Calculated properties

DFT-r2SCAN gives ordered Rb₀.₅Li₀.₅NO₃ in Pc an energy of formation of -1.02 eV/atom.
r²SCAN+D4 predicts that Hf₂SeBr₂ in P6₃/mmc has an energy of formation of -1.34 eV/atom.
r²SCAN+rVV10 predicts that BiRh3S6 in Pnma has an energy of formation of -0.54 eV/atom.
r²SCAN+rVV10 predicts that CdCu₃SbS₅ in C222 has an energy of formation of -0.38 eV/atom.
DFT-r2SCAN gives Hf12Re3Ir49 in Fm-3m an energy of formation of -0.68 eV/atom.
r²SCAN+rVV10 predicts that AuBaP in P6₃/mmc has an energy of formation of -1.04 eV/atom.
DFT-r2SCAN gives GaNi₃Si₂ in P6/mmm an energy of formation of -0.46 eV/atom.
In experiments on LiCl (NaCl structure, Fm-3m), the formation enthalpy is -96 kcal/mol (298 K). DFT-r2SCAN predicts that wurtzite lithium chloride has an energy of formation of -2.07 eV/atom.
DFT-r2SCAN gives Ir₂Ta in Immm (no spin) an energy of formation of -0.49 eV/atom.
DFT-r2SCAN gives Al₂NbTi₂ in C2/m an energy of formation of -0.37 eV/atom.
r²SCAN+rVV10 predicts that ScGaSb2 in P3m1 has an energy of formation of -0.65 eV/atom.
r²SCAN+rVV10 predicts that SnSi₂O₅ in I4₁/amd has an energy of formation of -2.35 eV/atom.
r²SCAN+rVV10 predicts that BiPtAlSe4 in C2/m has an energy of formation of -0.53 eV/atom.
HSEsol predicts that AgRbCl₃ in I4/mmm has an energy of formation of -1.13 eV/atom.
r²SCAN+rVV10 gives ScS₂ in P2/c an energy of formation of -1.82 eV/atom.
r²SCAN+rVV10 gives cesium monoantimonide (CsSb) in P2₁/c an energy of formation of -0.62 eV/atom.
DFT-r2SCAN gives Os₃MnLi in P4/nmm an energy of formation of 0.09 eV/atom.
DFT-r2SCAN predicts that PtZn₃O₅ in Pbam has an energy of formation of -1.32 eV/atom.
DFT-r2SCAN predicts that NbSnSrN₃ in P3̄m1 has an energy of formation of -0.72 eV/atom.
DFT-r2SCAN predicts that Cu2ZrRuO6 in P2/m has an energy of formation of -1.63 eV/atom.
DFT-r2SCAN predicts that PtIr₂RuW in C2/m has an energy of formation of -0.28 eV/atom.
As measured, Mn3Si (Fm-3m) has a formation enthalpy of -25.6 kcal/mol, or -0.278 eV/atom (298 K). DFT-r2SCAN gives Mn3Si in I4mm an energy of formation of -0.22 eV/atom.
DFT-r2SCAN predicts that BaIn2Ge6As2 in P-3m1 has an energy of formation of -0.32 eV/atom.
r²SCAN+U gives VNi₃O₅ in P1̄ an energy of formation of -1.63 eV/atom.